[rev-vdW-DF2 on r2SCAN+rVV10 geometries] one N guest atom on suspended monolayer graphene with a six-vacancy pore (one ring) (remark: barely checked against measurements): binding energy (at its deepest site, against the free atom, positive if bound) = 7.55 eV, energy relative to ½ N2 (at its deepest site) = -2.43 eV, energy relative to an adatom on the pristine sheet (at its deepest site) = -6.76 eV
[RPBE on r2SCAN+rVV10 geometries] isolated Sc atom on substrate-free 1T-HfSe₂ single layer with a cross-layer Se vacancy pair on nearest-neighbour top and bottom sites (remark: the same calculation in r2SCAN+rVV10 missed its lab check; the empty opening is metastable): binding energy (at its deepest site, against the free atom, positive if bound) = 3.59 eV, energy relative to an adatom on the pristine sheet (at its deepest site) = 0.00 eV
[RPBE on rescaled r2SCAN geometries] Ru (space group P63/mmc), C-F pair (interstitial C and F off-centre on a vacant Ru site), 96-site supercell, 2.36 Å apart, sharing no host neighbours, C beside 5 Ru, F beside 3 Ru (remark: not checked against measurements; may include binding to the vacancy beside F; the interaction reaches far, so further shells and periodic images may matter): binding energy (positive if they attract) = 0.749 eV
[r2SCAN+rVV10] one Ti atom on free-standing monolayer 1H-MoS2 with one S vacancy in the upper face, at 4% biaxial tension (remark: this method missed its lab check): binding energy (at its deepest site, against the free atom, positive if bound) = 5.43 eV, energy relative to the free atom (at the transition state for passing through) = -2.68 eV, energy relative to bulk Ti (at its deepest site) = -0.55 eV, energy relative to bulk Ti (at the transition state for passing through) = 2.19 eV, energy relative to an adatom on the pristine sheet (at its deepest site) = -2.48 eV, energy relative to an adatom on the pristine sheet (at the transition state for passing through) = 0.26 eV